DFT results

formula & symmetry & case & functional & remark & result \\
\hline
Co(CO)3(NO)/Co(0001) adsorption system & - & - & rev-vdW-DF2 & this method missed its lab check on binding energies; a ligand is bound by another atom than usual; some starts fell apart, so it may be short-lived & harmonic free energy of adsorption at 10 Pa and 200 °C -1.41 eV; harmonic free energy of adsorption at 10 Pa and 300 °C -1.10 eV; harmonic free energy of adsorption at 10 Pa and 400 °C -0.79 eV \\
TiI3* on Si-terminated TiSi(210) (cell axes b < c < a) & - & - & detailed balance with unit sticking on RPBE//rev-vdW-DF2 & the same calculation in rev-vdW-DF2 missed its lab check on binding energies & log10 k_des(200 °C) in s⁻¹ -3.3; log10 k_des(300 °C) in s⁻¹ 0.4; log10 k_des(400 °C) in s⁻¹ 3.0 \\
reaction Ta(NH2)Cp(CO)* → TaCp(NH)(CO)* + H* on N-terminated ε-TaN(10-11) & - & - & harmonic transition-state theory on RPBE//rev-vdW-DF2 & - & log₁₀ of the forward rate constant kf (s⁻¹) at 200 °C 3.0; log₁₀ of the forward rate constant kf (s⁻¹) at 300 °C 4.8; log₁₀ of the forward rate constant kf (s⁻¹) at 400 °C 6.1; log10 of the reverse reaction rate per site in s⁻¹ at unit coverages and 300 °C -1.4 \\
gaseous Mo(OEt) & - & name: ethoxomolybdenum & PBE0-D3(BJ)//ωB97X-D3(BJ) & not checked against measurements & IE_v 7.28 eV; adiabatic ionisation potential (AIP) 7.05 eV; EA (vertical) 0.45 eV; AEA 0.51 eV; VDE of the anion 0.52 eV \\
atomic Cl adsorbed on Si-terminated PtSi(011) (axes b < a < c) & - & - & rev-vdW-DF2 & this method missed its lab check on binding energies & harmonic free energy of adsorption at 10 Pa and 200 °C -2.83 eV; harmonic free energy of adsorption at 10 Pa and 300 °C -2.63 eV; harmonic free energy of adsorption at 10 Pa and 400 °C -2.43 eV \\
antiparallel PtSe2 homobilayer with the stacking sequence AbC AcB & - & εxx = εyy = -2%, atomic planes listed from the bottom, A/B/C for anions and a/b/c for cations & optB86b-vdW & not checked against measurements & electrostatic potential jump from the vacuum below to the vacuum above 80.1 mV; interlayer shear mode frequency in the rigid-layer approximation 17.4 cm^-1; rigid-layer LBM frequency 25.5 cm^-1; ⟨φ⟩_top − ⟨φ⟩_bottom (layer averages of the electrostatic potential at the atoms) 68.1 mV \\
silicon (Si) & #227 & ordered B-for-Si substitution (1 per 16 Si sites), F-43m Si15B cell, zero net charge, [111] tensile loading, transverse and shear stresses relaxed & r²SCAN & - & d(Si–B) of the most stretched bond at tensile strain ε = 12.5% 2.378 Å; d(Si–B) of the most stretched bond at tensile strain ε = 15% 2.497 Å; d(Si–B) of the most stretched bond at tensile strain ε = 16.2% 2.707 Å; d(Si–B) of the most stretched bond at tensile strain ε = 17.5% 2.866 Å; d(Si–B) of the most stretched bond at tensile strain ε = 18.8% 3.093 Å; d(Si–B) of the most stretched bond at tensile strain ε = 20% 3.302 Å \\
InGaZnO4 in the amorphous state & - & reaction In-O + H2O → In-OH + H-O of one molecule with one In-O bond, at one 2.19 Å bond picked as typical, with the attacked In bonded to 6 O, and the leaving O to 4 In at angles of 108°, 112° and 139° to the bond, at the transition state & r2SCAN+rVV10 & a learned potential made the glass; the attacked bond doesn't fully break & q_Bader(attacked In) 1.99 e; AIM charge on the departing oxygen atom -1.32 e; Bader charge q of the O from the incoming molecule -1.33 e; partial charge (Bader) on the transferred H 0.62 e \\